Calculated properties

We ran hybrid DFT (HSE06) on Si on Ga's site in Cu2GaAlTe4 (I-4) and found that its transition level above valence band (+1/0) is 1.17 eV, its transition level below conduction band (+1/0) is 0.42 eV, its transition level above valence band (0/-1) is 1.18 eV and its transition level below conduction band (0/-1) is 0.40 eV. When hole self-trapping in BaCl₂·H₂O (#62) is calculated with DFT (r2SCAN), the trapping energy is 1.04 eV, the level above valence band is 3.03 eV, the distortion energy is 1.99 eV and the hopping barrier is 0.35 eV.